LAK on r2SCAN geometries run on amorphous InGaZnO4 (a-InGaZnO4), O atom (bonded to 2 In and 1 Ga; 3.98 Å from the defect) at an O vacancy (charge 0; the missing O was bonded to 2 Ga and 1 Zn; nearest metals Ga at 1.3 Å, Zn at 1.9 Å, Ga at 2.5 Å, Ga at 3.1 Å and Zn at 3.4 Å) (remark: such values missed their lab check; a learned potential made the glass) finished: C_Q(¹⁷O) = 3.65 MHz
DFT (r2SCAN) run on amorphous indium zinc oxide with an atomic In:Zn ratio of 1:1, O atom (bonded to 1 In and 3 Zn; 2.96 Å from the defect) at an O vacancy holding one H (charge -1; as H on metal; the missing O was bonded to 1 In and 3 Zn; nearest metals Zn at 1.8 Å, Zn at 2.1 Å, In at 2.2 Å, Zn at 2.4 Å and Zn at 3.3 Å) (remark: such values missed their lab check; a learned potential made the glass; it may ionize in a larger cell; metals trap two of the electrons, and in HSE06 such forms are almost never as stable as charge +1) finished: C_Q(¹⁷O) = 3.05 MHz, EFG tensor asymmetry = 0.79
LAK on r2SCAN geometries run on amorphous In-Ga-Zn oxide (In:Ga:Zn = 10:1:1), O atom (bonded to 3 In and 1 Ga at 2.09 to 2.24 Å), defect-free, quenched sample 4 (remark: such values missed their lab check; a learned potential made the glass; the sign means little, as η is near 1) finished: C_Q(¹⁷O) = 1.93 MHz
LAK on r2SCAN geometries run on amorphous Ga2O3, O atom (bonded to 3 Ga at 1.80 to 1.90 Å), defect-free, quenched sample 4 (remark: such values missed their lab check; a learned potential made the glass) finished: C_Q(¹⁷O) = 4.45 MHz
LAK on r2SCAN geometries run on amorphous In-Ga-Zn oxide (In:Ga:Zn = 2:1:1), O atom (bonded to 1 In, 1 Ga and 1 Zn; 3.98 Å from the defect) at an O vacancy (charge +2; the missing O was bonded to 2 In and 2 Zn; nearest metals Zn at 1.8 Å, Zn at 2.1 Å, In at 2.3 Å, In at 2.7 Å and Ga at 3.3 Å) (remark: such values missed their lab check; a learned potential made the glass; includes a lasting rearrangement of the glass) finished: C_Q(¹⁷O) = 3.87 MHz
DFT (r2SCAN) run on non-crystalline In–Ga–Zn oxide with [In]:[Ga]:[Zn] = 2:2:1, O atom (bonded to 2 In and 1 Ga at 1.84 to 2.09 Å), quenched structure 8, no defects (remark: such values missed their lab check; a learned potential made the glass) finished: C_Q(¹⁷O) = 4.68 MHz, EFG tensor asymmetry = 0.26
DFT (r2SCAN) run on non-crystalline In–Ga–Zn oxide with [In]:[Ga]:[Zn] = 1:3:6, O atom (bonded to 1 In, 1 Ga and 2 Zn; 2.54 Å from the defect) at interstitial H (charge -1; as H on metal; nearest metals Ga at 1.6 Å, Ga at 2.3 Å, Zn at 2.6 Å, Zn at 3.1 Å and Zn at 3.3 Å) (remark: such values missed their lab check; a learned potential made the glass; usually not the lowest form at this charge; the sign means little, as η is near 1) finished: C_Q(¹⁷O) = 2.13 MHz, EFG tensor asymmetry = 1
HSE06 on r2SCAN geometries run on non-crystalline In–Ga–Zn oxide with [In]:[Ga]:[Zn] = 5:1:6, O atom (bonded to 2 In and 2 Zn; 3.38 Å from the defect) at an O vacancy holding two H (charge 0; as two H on metals; the missing O was bonded to 1 In, 1 Ga and 1 Zn; nearest metals Zn at 1.9 Å, Ga at 1.9 Å, In at 2.3 Å, Zn at 3.4 Å and Zn at 3.5 Å) (remark: such values missed their lab check; a learned potential made the glass; the sign means little, as η is near 1) finished: C_Q(¹⁷O) = 3.58 MHz
LAK on r2SCAN geometries run on non-crystalline In–Ga–Zn oxide with [In]:[Ga]:[Zn] = 3:1:2, O atom (bonded to 2 Ga and 1 Zn; to 1 In and 2 Ga without the defect; 2.97 Å from the defect) at an O vacancy holding two H (charge +2; as one H on metal and a hydroxyl; the missing O was bonded to 1 In, 1 Ga and 2 Zn; nearest metals Zn at 1.7 Å, Ga at 2.0 Å, Zn at 2.1 Å, In at 3.0 Å and Ga at 3.4 Å) (remark: such values missed their lab check; a learned potential made the glass; includes a lasting rearrangement of the glass) finished: C_Q(¹⁷O) = 4.74 MHz